When an O atom (neighbours Ga at 1.82 Å (which has 4 O), Ga at 1.82 Å (4 O), Zn at 2.15 Å (5 O); 2.85 Å from the defect) at interstitial H (charge -1; as H on metal; nearest metals In at 1.8 Å, In at 2.1 Å, Ga at 2.7 Å, Ga at 2.8 Å and In at 3.2 Å) in amorphous oxide with a metal composition of In:Ga:Zn = 2:3:1 is calculated with DFT (r2SCAN) (remark: such values missed their lab check; a learned potential made the glass; the structure isn't a minimum in HSE06; usually not the lowest form at this charge; includes a lasting rearrangement of the glass), the ¹⁷O NMR quadrupolar coupling parameter C_Q is 5.25 MHz and the electric field gradient asymmetry parameter is 0.49.
We ran harmonic transition-state theory on RPBE//rev-vdW-DF2 on the reaction Cu(Me-amd)* + H* → Cu* + HMe-amd* on Al/Cu-terminated η2-CuAl(001) (axes b < c < a) (HMe-amd: N,N'-dimethylacetamidine, Me-amd: N,N'-dimethylacetamidinate) (remark: the saddle is only one stage's, and another may be higher; DFT didn't follow the whole path) and found that its log10 k_fwd (s⁻¹ per site, unit coverages) at 200 °C is -3.6, its log10 k_fwd (s⁻¹ per site, unit coverages) at 300 °C is -0.8, its log10 k_fwd (s⁻¹ per site, unit coverages) at 400 °C is 1.1 and its log10 of the reverse reaction rate per site in s⁻¹ at unit coverages and 300 °C is 2.4.
When an H atom (neighbours Ga at 1.82 Å (which has 4 O), In at 2.10 Å (5 O); nearest O at 2.35 and 2.55 Å) at interstitial H (charge -1; as H on metal; nearest metals Ga at 1.8 Å, In at 2.1 Å, Ga at 2.5 Å, Zn at 2.6 Å and Ga at 2.6 Å) in amorphous oxide with a metal composition of In:Ga:Zn = 1:3:2 is calculated with DFT (r2SCAN) (remark: such values missed their lab check, which had only other elements; a learned potential made the glass; usually not the lowest form at this charge), the ²H quadrupolar coupling constant (C_Q) is 0.023 MHz and the electric field gradient asymmetry parameter is 0.80.
When an In atom (bonded to 5 O; 3.47 Å from the defect) at interstitial H (charge -1; as H on metal; nearest metals Ga at 1.8 Å, In at 1.9 Å, Zn at 3.0 Å, In at 3.4 Å and In at 3.4 Å) in amorphous oxide with a metal composition of In:Ga:Zn = 3:1:1 is calculated with DFT (r2SCAN) (remark: not checked against measurements; a learned potential made the glass; usually not the lowest form at this charge; without the cell's charged background, about 0.2 eV higher per unit of positive charge; with the core hole its sign may differ), the initial-state chemical shift of the In 1s binding energy from its mean in the defect-free film is 0.14 eV and the defect-induced initial-state shift in the In 1s binding energy of the same atom is 0.10 eV.
We ran TASK on r²SCAN geometries on 4H-SiC (space group P6₃mc) in which Cd replaces 2.78% of the Si atoms (1.3×10²¹ cm⁻³) (r2SCAN cell dimensions of the dopant-free crystal, periodic neutral dopants, h site 4-fold coordinated by C, local point group 3m, spin-orbit effects excluded) (remark: not checked against measurements; another form is close in energy, and other methods may prefer it; the valence band edge is ill-defined) and found that its theoretical mean energy of the lowest minority-channel dopant-induced gap band relative to the valence-band maximum is 0.13 eV, its theoretical bottom of the lowest minority-spin dopant-induced band in the gap, with respect to the VBM is -0.18 eV, its theoretical E_top − E_VBM of the lowest minority-spin in-gap impurity band is 0.37 eV, its occupation of the lowest in-gap minority-spin impurity band is 98 %, its PDOS weight on Cd of the lowest minority-spin in-gap impurity state is 19 % and its projected weight on the cadmium dopant's neighbours of the lowest minority-spin impurity band in the band gap is 38 %.
We ran ωB97X-D3(BJ) on the product complex of the gas-phase ligand exchange Rh(CH2CHCH2)3 + TiCl4 → Rh(CH2CHCH2)2Cl + Ti(CH2CHCH2)Cl3 (singlet) and found that its entropy relative to the separated reactants at 298 K and 1 bar is -171.1 J/(mol K), its d(Rh–Cl) of the additional bond between the reactants is 2.48 Å, its Mayer bond index of the additional Rh–Cl bond joining the two reactants is 0.42 and its sum of Hirshfeld atomic charges Σq over the fragment from reactant 1 is 0.40 e.
When polar orthorhombic (Pca21) Hf0.5Zr0.5O2 with Sr on 6.25% of the cation sites and compensating vacancies on 3.12% of the O sites ((001) film at +2% biaxial strain, one quasi-random Hf15Zr15Sr2O62 cell, uniform polarization reversal with oxygen crossing the cation planes, through Pbcm) is calculated with DFT (PBEsol) (remark: not checked against measurements), the polarization switching barrier is 135.2 meV per formula unit, the end-point energy difference of the switching path (final minus initial) at fixed dopant arrangement is 0.9 meV per formula unit and the Ps = ΔP/2 along the c axis is 65.2 μC/cm².
We ran r²SCAN+rVV10//rev-vdW-DF2 on Al(dmap)(CH3)2 adsorbed on Al-terminated NiAl(100) (dmap: 1-dimethylamino-2-propoxide) (remark: the same calculation in rev-vdW-DF2 missed its lab check on binding energies; some starts fell apart, so it may be short-lived) and found that its adsorption Gibbs free energy ΔG_ads(T, p) at T = 200 °C and p = 10 Pa, harmonic approximation is -0.92 eV, its adsorption Gibbs free energy ΔG_ads(T, p) at T = 300 °C and p = 10 Pa, harmonic approximation is -0.61 eV and its adsorption Gibbs free energy ΔG_ads(T, p) at T = 400 °C and p = 10 Pa, harmonic approximation is -0.30 eV.
We ran rev-vdW-DF2 on the band of the symmetric Ti-O stretch of O bonded to three Ti (mixed with the symmetric Ti-O stretch of OH bonded to three Ti; the higher in wavenumber of 2 such; one mode per cell) on TiN(111) surface with a complete O layer in place of the next N layer and H on a third of the O atoms (in-plane cell area of 0.9 nm²) (remark: an idealized termination) and found that its mean bond length ⟨r⟩ of the stretching bonds is 1.976 Å.
When the dissociation of adsorbed CH₂CHCH into adsorbed CH₂CCH and H on Rh(100) is calculated with harmonic transition-state theory on r²SCAN+rVV10//rev-vdW-DF2 (remark: the same calculation in rev-vdW-DF2 missed its lab check on barriers), the 200 °C forward rate constant, log10(k/s⁻¹) is 11.3, the 300 °C forward rate constant, log10(k/s⁻¹) is 11.6, the 400 °C forward rate constant, log10(k/s⁻¹) is 11.8 and the log10 of the reverse reaction rate per site in s⁻¹ at unit coverages and 300 °C is 7.2.
When a single osmium atom on the (0001) face of hafnium is calculated with DFT (PBEsol), the adatom–Hf bond length (shortest) at the most stable site is 2.48 Å, the adatom height at the lowest-energy site, relative to the outermost atom of the clean surface is 1.73 Å and the absolute Hirshfeld spin moment of the adatom at its most stable site is 0.00 Bohr magnetons.
We ran CCSD(T)//ωB97X-D3(BJ) on the gas-phase ligand-exchange reaction TaH(CH₃)₂Cl₂ + AlH₃ → TaH₂(CH₃)Cl₂ + AlH₂(CH₃) (remark: not checked against measurements) and found that its enthalpy change of the reaction at 298 K is 7.4 kJ mol⁻¹.
When the recoil ejection of SiBr3 from the surface of clean Si(100)-p(2×2) buckled-dimer surface after addition of 8.5 Br atoms per nm² (recoil: 2.623 eV to whole SiBr₃, direction: outward normal, surface attachment: 1 Si-Si bond, depth of group's Si below highest atom: 1.48 Å, cell: 1.18 nm², temperature: 0 K, one trajectory) is calculated with r²SCAN molecular dynamics (remark: may be off, as the trajectory didn't conserve energy well), the upward displacement of the SiBr₃ after 39.58 fs is 0.520 Å, the upward displacement of the SiBr₃ after 83.3 fs is 1.01 Å, the upward displacement of the SiBr₃ after 146.89 fs is 1.51 Å, the upward displacement of the SiBr₃ after 293.96 fs is 2.01 Å and the upward displacement of the SiBr₃ after 484.74 fs is 2.51 Å.
When the aqueous cleavage of the Si-N bond of Si(NHSiH3)2F-NHSiH3 (a cluster model of silicon nitride) by water (helped by H2SO4) (3 further explicit waters, etchant at 1 mol/L, its parts already together, associative path) is calculated with LC-ωPBE-D3(BJ)/SMD//B3LYP-D4 (remark: this method missed its lab check; the change with temperature is unreliable; another of the molecules may react from a side branch more easily; ωB97M-V's Si-N barriers are far below those from measured etch rates), the log10 of the per-bond transition state theory rate in s⁻¹ at 80 °C with 1 M preformed etchant complex is 6.9 and the log10 of the per-bond transition state theory rate in s⁻¹ at 160 °C with 1 M preformed etchant complex is 6.1.
When the gas-phase dissociative electron attachment e⁻ + YCl2(OiPr) → YCl(OiPr)⁻ + Cl is calculated with CCSD(T)//ωB97X-D3(BJ) (remark: not checked against measurements), the 0 K thermochemical limit for the reaction is 4.02 eV.
When SiH₃* on Co/Si-terminated CoSi(100) bearing 3.2 pre-adsorbed N,N′-dimethylacetamidinate (Me-amd) ligands per nm² (1.56 nm² cell, Me-amd: N,N'-dimethylacetamidinate) is calculated with optB88-vdW//rev-vdW-DF2 (remark: the same calculation in rev-vdW-DF2 missed its lab check on clean surfaces; the layer has a lower arrangement that the search missed; the clean surface's cell may differ in width), the weakening of adsorption relative to the clean surface (positive if weaker) is 0.23 eV.